{"compound": "rock-salt ZnO", "system": "-1% equibiaxial strain in (001)", "method": "WC", "remark": "doubtful: it includes the strain energy of another functional's geometry", "energy relative to the unstrained cell [meV/atom]": 0.903}
{"compound": "Zn₃S₂Se", "space_group": "No. 156", "system": "pressurized to 6 GPa", "method": "Stillinger-Weber (force field)", "remark": "without LO-TO splitting", "highest zone-center phonon [cm⁻¹]": 489}